r²SCAN predicts that KLiO7Se2 (P-1) has a magnetic moment of 0.00 μB/atom.
B3LYP predicts that the magnesium cadmium zinc arsenide Mg7CdZn16As16 (C2/m) has a magnetic moment of 0.00 μB/atom.
r2SCAN+rVV10 predicts that the palladium bismuth sulfide Pd3Bi2S2 (I213) has a bulk modulus of 78 GPa.
r2SCAN+U gives the yttrium bismuth molybdenum oxide Y16BiMo15O48 (P-1) a bulk modulus of 181 GPa.
r²SCAN gives the (112) surface of BeIn2N4Si (I-4) (remark: may be polar) a surface energy of 2.10 J/m2.
r²SCAN gives Cu3Ga3Se2Te4 (C2) a volume of 25.4 Å³/atom.
r²SCAN predicts that the (111) surface of Ta4VSi3 (I4/mcm) has a surface energy of 2.61 J/m2.
r²SCAN gives the (10-10) surface of Sm3Hg5Cd intermetallic (P63/mcm) (remark: on the SmHgCd side of (10−10), next to Hg and Sm) an energy of H2's fragments side by side in r2SCAN of -0.55 eV.
r2SCAN+rVV10 predicts that the (11-1) surface of In31IrSe32Te16 (Cm) (remark: perhaps lowered by a distortion) has a surface energy of 0.49 J/m2.
r2SCAN+U gives the strontium calcium tungsten oxide Sr2CaWO6 (P21/c) (element: O, face: (1 0 -1)) an energy of a vacancy of O in a face of 4.28 eV.
r²SCAN gives sulphotsumoite (Bi3STe2) a density of 7.52 g/cm³, an energy above competing phases of 53 meV/atom and a cohesive energy of 2.61 eV/atom. Experiment gives it a density of 8.03 g/cm³ (sulphotsumoite, from X-ray cell).
derived from HSE06, and from the study of doping limits (r2SCAN, against HSE06's band edges) gives orthorhombic GeMgN2 a span between the two doping limits of 2.30 eV.